amorphous 2:1:1 indium-gallium-zinc oxide, In atom (neighbours O at 2.12, 2.13, 2.21, 2.25, 2.25 and 2.35 Å; nearest metal Zn at 2.87 Å; 4.93 Å from the defect) at an O vacancy (charge +1; the missing O was bonded to 1 In, 1 Ga and 1 Zn; nearest metals Ga at 1.8 Å, In at 2.3 Å, Zn at 2.6 Å, Ga at 3.4 Å and Zn at 3.5 Å) | LAK on r²SCAN geometries (remark: a learned potential made the glass; it may ionize in a larger cell; this form is never the stable one in HSE06) | s-projected atomic spin population (PAW sphere) 0.004 electrons | np↑ − np↓ within the atomic PAW sphere 0.002 electrons | d-projected spin population within the atomic PAW sphere 0.001 electrons
amorphous 1:3:2 indium-gallium-zinc oxide, O atom (neighbours Ga at 1.91 Å (which has 4 O), Zn at 2.00 Å (4 O), In at 2.16 Å (4 O), Zn at 2.22 Å (4 O); 3.09 Å from the defect) at an O vacancy holding one H (charge 0; as H on metal; the missing O was bonded to 2 In and 1 Ga; nearest metals In at 1.7 Å, In at 2.0 Å, Ga at 2.2 Å, Zn at 3.4 Å and Zn at 3.5 Å) | r2SCAN meta-GGA (remark: a learned potential made the glass; this form is never the stable one in HSE06) | s-projected atomic spin population (PAW sphere) 0.005 electrons | np↑ − np↓ within the atomic PAW sphere 0.030 electrons
amorphous In-Ga-Zn oxide (In:Ga:Zn = 4:1:1), In atom (neighbours O at 2.04, 2.08, 2.09 and 2.09 Å; H at 2.21 Å; nearest metal Zn at 3.12 Å; 2.21 Å from the defect) at interstitial H (charge 0; as H on metal; nearest metals Zn at 2.0 Å, In at 2.2 Å, Zn at 2.6 Å, In at 2.8 Å and In at 3.1 Å) | LAK on r²SCAN geometries (remark: a learned potential made the glass; the structure isn't a minimum in HSE06; this form is never the stable one in HSE06) | s-projected atomic spin population (PAW sphere) -0.010 electrons | np↑ − np↓ within the atomic PAW sphere -0.004 electrons | d-projected spin population within the atomic PAW sphere 0.013 electrons
amorphous indium-zinc oxide (2:1 In:Zn), Zn atom (neighbours O at 1.93, 2.01, 2.03, 2.11 and 2.38 Å; H at 1.89 Å; nearest metal Zn at 2.76 Å; 1.89 Å from the defect) at interstitial H (charge 0; as H on metal; nearest metals Zn at 1.8 Å, Zn at 1.9 Å, Zn at 2.4 Å, In at 2.6 Å and In at 2.9 Å) | LAK on r²SCAN geometries (remark: a learned potential made the glass; the structure isn't a minimum in HSE06; this form is never the stable one in HSE06) | s-projected atomic spin population (PAW sphere) -0.007 electrons | np↑ − np↓ within the atomic PAW sphere -0.002 electrons | d-projected spin population within the atomic PAW sphere 0.056 electrons
amorphous indium-zinc oxide (1:3 In:Zn), Zn atom (neighbours O at 2.00, 2.05, 2.05 and 2.06 Å; nearest metal Zn at 2.59 Å; 2.32 Å from the defect) at an O vacancy (charge +1; the missing O was bonded to 2 In and 2 Zn; nearest metals Zn at 1.8 Å, Zn at 2.3 Å, In at 2.4 Å, In at 2.6 Å and Zn at 2.8 Å) | HSE06 on r²SCAN geometries (remark: a learned potential made the glass; it may ionize in a larger cell; this form is never the stable one in HSE06) | s-projected atomic spin population (PAW sphere) 0.023 electrons | np↑ − np↓ within the atomic PAW sphere 0.021 electrons | d-projected spin population within the atomic PAW sphere 0.015 electrons
amorphous 2:3:1 indium-gallium-zinc oxide, O atom (neighbours Ga at 1.93 Å (which has 3 O), Zn at 1.97 Å (4 O), Ga at 2.05 Å (5 O), In at 2.25 Å (5 O); 2.41 Å from the defect) at an O vacancy holding one H (charge 0; as H on metal; the missing O was bonded to 1 In and 2 Ga; nearest metals Ga at 1.8 Å, Ga at 1.9 Å, In at 2.2 Å, Ga at 3.5 Å and Ga at 3.8 Å) | HSE06 on r²SCAN geometries (remark: a learned potential made the glass; this form is never the stable one in HSE06) | s-projected atomic spin population (PAW sphere) 0.006 electrons | np↑ − np↓ within the atomic PAW sphere 0.036 electrons
amorphous gallium-zinc oxide (2:1 Ga:Zn), Zn atom (neighbours O at 1.93, 1.95, 2.08 and 2.10 Å; H at 1.79 Å; nearest metal Zn at 2.94 Å; 1.79 Å from the defect) at interstitial H (charge 0; as H on metal; nearest metals Zn at 1.8 Å, Zn at 1.9 Å, Zn at 2.8 Å, Zn at 3.1 Å and Ga at 3.3 Å) | LAK on r²SCAN geometries (remark: a learned potential made the glass; this form is never the stable one in HSE06) | s-projected atomic spin population (PAW sphere) -0.011 electrons | np↑ − np↓ within the atomic PAW sphere 0.002 electrons | d-projected spin population within the atomic PAW sphere 0.069 electrons
amorphous InGaZnO4 of low density (5.53 g/cm³), O atom (neighbours Zn at 2.09 Å (which has 4 O), In at 2.28 Å (6 O), In at 2.30 Å (6 O), In at 2.40 Å (5 O), In at 2.46 Å (5 O); H at 2.10 Å; 2.1 Å from the defect) with the most spin in its sphere at interstitial H (charge 0; as H on metal; nearest metals Zn at 1.8 Å, In at 2.2 Å, In at 3.0 Å, Zn at 3.1 Å and Zn at 3.3 Å) | HSE06 on r²SCAN geometries (remark: a learned potential made the glass; the structure isn't a minimum in HSE06; this form is never the stable one in HSE06) | s-projected atomic spin population (PAW sphere) 0.011 electrons | np↑ − np↓ within the atomic PAW sphere 0.270 electrons
amorphous Ga-Zn oxide (Ga:Zn = 1:1), O atom (neighbours Ga at 1.92 Å (which has 3 O), Zn at 1.97 Å (4 O), Zn at 2.04 Å (4 O), Zn at 2.08 Å (4 O); 3.25 Å from the defect) at an O vacancy holding one H (charge 0; as H on metal; the missing O was bonded to 2 Ga and 2 Zn; nearest metals Ga at 1.8 Å, Ga at 1.8 Å, Zn at 2.3 Å, Zn at 2.3 Å and Zn at 3.5 Å) | r2SCAN meta-GGA (remark: a learned potential made the glass; this form is never the stable one in HSE06) | s-projected atomic spin population (PAW sphere) 0.011 electrons | np↑ − np↓ within the atomic PAW sphere 0.068 electrons
amorphous 1:2:1 indium-gallium-zinc oxide, O atom (neighbours Ga at 1.81 Å (which has 4 O), Zn at 1.90 Å (3 O), In at 2.04 Å (5 O); 3.02 Å from the defect) at an O vacancy (charge +1; the missing O was bonded to 1 Ga and 3 Zn; nearest metals Zn at 1.8 Å, Zn at 1.8 Å, Zn at 2.1 Å, Ga at 2.7 Å and In at 3.5 Å) | r2SCAN meta-GGA (remark: a learned potential made the glass; it may ionize in a larger cell; this form is never the stable one in HSE06) | s-projected atomic spin population (PAW sphere) 0.007 electrons | np↑ − np↓ within the atomic PAW sphere 0.028 electrons
amorphous 1:3:6 indium-gallium-zinc oxide, Zn atom (neighbours O at 1.93, 1.95, 1.99 and 2.03 Å; nearest metal Zn at 2.75 Å; 4.84 Å from the defect) at an O vacancy (charge +1; the missing O was bonded to 4 Zn; nearest metals Zn at 1.9 Å, Zn at 2.0 Å, Zn at 2.8 Å, Zn at 2.9 Å and Zn at 3.2 Å) | HSE06 on r²SCAN geometries (remark: a learned potential made the glass; this form is never the stable one in HSE06) | s-projected atomic spin population (PAW sphere) 0.002 electrons | np↑ − np↓ within the atomic PAW sphere 0.002 electrons | d-projected spin population within the atomic PAW sphere 0.001 electrons
amorphous gallium-zinc oxide (5:1 Ga:Zn), Ga atom (neighbours O at 1.81, 1.82, 1.83 and 1.88 Å; nearest metal Ga at 2.97 Å; 2.27 Å from the defect) at an O vacancy holding one H (charge 0; as H on metal; the missing O was bonded to 3 Ga; nearest metals Ga at 1.8 Å, Ga at 1.9 Å, Ga at 2.3 Å, Ga at 2.9 Å and Ga at 3.3 Å) | LAK on r²SCAN geometries (remark: a learned potential made the glass; this form is never the stable one in HSE06) | s-projected atomic spin population (PAW sphere) 0.006 electrons | np↑ − np↓ within the atomic PAW sphere 0.006 electrons | d-projected spin population within the atomic PAW sphere 0.001 electrons
amorphous Ga2O3, O atom (neighbours Ga at 1.86 Å (which has 5 O), Ga at 1.90 Å (4 O), Ga at 1.95 Å (4 O); 2.54 Å from the defect) at interstitial H (charge 0; as H on metal; nearest metals Ga at 1.8 Å, Ga at 2.3 Å, Ga at 2.7 Å, Ga at 3.0 Å and Ga at 3.0 Å) | r2SCAN meta-GGA (remark: a learned potential made the glass; this form is never the stable one in HSE06) | s-projected atomic spin population (PAW sphere) 0.005 electrons | np↑ − np↓ within the atomic PAW sphere 0.041 electrons
amorphous 1:1:4 indium-gallium-zinc oxide, Zn atom (neighbours O at 1.87, 2.01 and 2.17 Å; H at 1.63 Å; nearest metal Ga at 2.62 Å; 1.37 Å from the defect) at an O vacancy holding one H (charge 0; as H on metal; the missing O was bonded to 2 Ga and 2 Zn; nearest metals Zn at 1.4 Å, Ga at 1.9 Å, Ga at 2.3 Å, Zn at 2.6 Å and Zn at 3.0 Å) | LAK on r²SCAN geometries (remark: a learned potential made the glass; this form is never the stable one in HSE06) | s-projected atomic spin population (PAW sphere) -0.004 electrons | np↑ − np↓ within the atomic PAW sphere -0.001 electrons | d-projected spin population within the atomic PAW sphere 0.020 electrons
amorphous 3:2:1 indium-gallium-zinc oxide, O atom (neighbours Ga at 1.96 Å (which has 5 O), Ga at 1.97 Å (5 O), In at 2.21 Å (4 O), In at 2.28 Å (6 O); 3.82 Å from the defect) at an O vacancy holding one H (charge 0; as H on metal; the missing O was bonded to 1 In, 1 Ga and 1 Zn; nearest metals Ga at 1.9 Å, In at 2.0 Å, Zn at 2.3 Å, In at 2.8 Å and Ga at 3.0 Å) | HSE06 on r²SCAN geometries (remark: a learned potential made the glass; it may ionize in a larger cell; this form is never the stable one in HSE06) | s-projected atomic spin population (PAW sphere) 0.008 electrons | np↑ − np↓ within the atomic PAW sphere 0.050 electrons
amorphous Ga-Zn oxide (Ga:Zn = 1:5), Zn atom (neighbours O at 1.96, 1.97, 1.98 and 2.05 Å; H at 1.84 Å; nearest metal Zn at 2.89 Å; 1.84 Å from the defect) at interstitial H (charge 0; as H on metal; nearest metals Zn at 1.8 Å, Zn at 1.8 Å, Zn at 2.7 Å, Zn at 2.9 Å and Zn at 2.9 Å) | HSE06 on r²SCAN geometries (remark: a learned potential made the glass; this form is never the stable one in HSE06) | s-projected atomic spin population (PAW sphere) -0.010 electrons | np↑ − np↓ within the atomic PAW sphere -0.001 electrons | d-projected spin population within the atomic PAW sphere 0.054 electrons